Cs1 H2 K1 Pd1 [R3m] by AM05 → calculated Eg 2.2 eV